Calculated properties

Task: estimate the HSEsol result for Ti2PbSrO6 [P4/mmm].
Answer: calculated VBM–CBM gap 3.2 eV
In experiments on Pb0.5Sr0.5TiO3 (alloy), the optical gap is 3.55 eV (film).

Task: estimate the hybrid DFT (HSE06) result for Sc2O3 [R-3c] (+2% uniaxial strain along [0001]).
Answer: calculated VBM–CBM gap 6.1 eV
Experiment gives unstrained Sc2O3 (Ia-3) a band gap of 6.0 eV (approximate).